Calculated properties

Compound; Space group; Method; Average volume per atom [Å³/atom]
Ag1 Ge1 Si1 Te4; P2/c; r2SCAN+rVV10; 31.5
Al1 Ho1 Ti2; Cmcm; r2SCAN meta-GGA; 21.0